Simulation summary

Crystal & System & Functional & Remark & Result \\
\hline
aqueous-phase oxidation of GeH$_2$(OH)-SiH$_3$ (a cluster representing SiGe) at the Ge-Si bond by the ClO⁻ ion & stepwise oxidation mechanism, 3 additional explicit waters, etchant concentration 1 mol/L & ωB97M-V/SMD//B3LYP-D4 & this method missed its lab check; only the oxidant's O transfer was searched, and its Cl transfer may be much faster; ωB97M-V's barriers for Ge and SiGe are far above those from measured etch rates & Gibbs free energy barrier at 25 °C (largest rise from the reactants or any preceding minimum) 45.5 kJ/mol; log₁₀(k$_{TST}$/s⁻¹) per bond (25 °C, [etchant] = 1 M) 4.8; base-10 logarithm of the second-order rate constant per bond in L/(mol·s) from the Eyring equation at 25 °C and infinite dilution 4.8 \\
hydrolysis of the Si–N bond in the silicon nitride cluster model Si(OH)₃-NHSi(OH)₃ by water in aqueous solution & 3 further explicit waters, in pure water, a second alternative to the lowest path found, associative path & LC-ωPBE-D3(BJ)/SMD//B3LYP-D4 & this method missed its lab check; ωB97M-V's Si-N barriers are far below those from measured etch rates & Gibbs free energy barrier at 25 °C (largest rise from the reactants or any preceding minimum) 71.5 kJ/mol \\
the aqueous cleavage of the Si-N bond of SiF3-N(SiH3)2 (a cluster model of silicon nitride) by H2O2 (keeping its O-O bond) & 3 further explicit waters, etchant at 1 mol/L, a second alternative to the lowest path found, associative path & ωB97M-V/C-PCM//B3LYP-D4 & this method missed its lab check; ωB97M-V's Si-N barriers are far below those from measured etch rates & Gibbs free energy barrier at 25 °C (largest rise from the reactants or any preceding minimum) 65.8 kJ/mol \\
reaction of HF with the hafnium silicate model compound HfF$_3$-OSi(OH)$_3$ to break the Hf–O bond under aqueous conditions & microsolvated by 3 additional H2O, etchant at 1 M, associative route (new group binds the metal first), not the lowest identified & PBE0-D3(BJ)/SMD//B3LYP-D4 & this method missed its lab check; the metal has fewer neighbors than in many solids, so may react far more easily than its film; the metal may hold too few waters; ωB97M-V's barriers on metals are below measured ones; forms with a further bridge, which can be much lower, were left out & Gibbs free energy barrier at 25 °C (largest rise from the reactants or any preceding minimum) 46.4 kJ/mol \\